Computed values

compound; system; method; remark; result
amorphous In-Zn oxide (In:Zn = 2:1); "O atom (bonded to 2 In and 2 Zn; 2.88 Å from the defect) at interstitial H (charge -1; as a hydroxyl; nearest metals Zn at 2.4 Å, Zn at 2.5 Å, Zn at 2.5 Å, Zn at 2.6 Å and In at 3.0 Å)"; r²SCAN; "such values missed their lab check; a learned potential made the glass; it may ionize in a larger cell; metals trap two of the electrons, and in HSE06 such forms are almost never as stable as charge +1"; "NQCC C_Q for ¹⁷O -2.44 MHz; asymmetry parameter η of the electric field gradient tensor 0.55"
amorphous 3:1:1 indium-gallium-zinc oxide; "O atom (bonded to 2 In and 1 Ga; 2.83 Å from the defect) at interstitial H (charge +1; as a hydroxyl; nearest metals In at 2.6 Å, In at 2.6 Å, In at 2.6 Å, Ga at 2.7 Å and In at 2.8 Å)"; LAK on r²SCAN geometries; "such values missed their lab check; a learned potential made the glass; includes a lasting rearrangement of the glass"; NQCC C_Q for ¹⁷O 5.60 MHz